Calculated properties

r2SCAN gives AuAg₉InBi (space group Amm2) (remark: doubtful: the cell and its end members may not have kept one structure) an enthalpy of mixing ΔH_mix from the Cmmm end members AuAg₉In₂ and AuAg₉Bi₂ of 3.218 meV atom⁻¹.